DFT results

1. Pt5Zn6 in #71: DFT (r2SCAN) G-modulus 42.1 GPa, modulus of elasticity in tension 116 GPa, ν 0.38, density ρ 13.9 g/cm^3, K 161 GPa, universal anisotropy factor AU 5.8
2. AsC2Nb4Si in #187: DFT (r2SCAN) density of states at the Fermi level 0.30 per eV per atom
3. Pb6PoS5 in #12: r2SCAN+rVV10 calculated smallest direct gap 0.49 eV, calculated band gap in the presence of spin-orbit coupling 0.00 eV
4. Y3AuAl3Sn2 in P-62m: DFT (r2SCAN) real dielectric function ε1(633 nm) 4.8, imaginary dielectric function ε2(633 nm) 22
5. Ag2K2SnTe4 in #42: r2SCAN+rVV10 average net Bader charge per K atom 0.80 e, average net Bader charge per Ag atom 0.11 e, average net Bader charge per Sn atom 0.80 e, average net Bader charge per Te atom -0.65 e
6. wurtzite LaN in P63mc: DFT (r2SCAN) energy spacing of the two uppermost valence bands 0.87 eV
7. Co3MnTi2 in #65: DFT (r2SCAN) magnitude of e²qQ/h at the Mn site 4.88 MHz, highest zero-field quadrupole resonance frequency of the Mn nuclei 1.35 MHz
8. Rb2GaF5 in P4/mmm: hybrid DFT (HSE06) calculated smallest direct gap 7.98 eV, calculated band gap in the presence of spin-orbit coupling 7.95 eV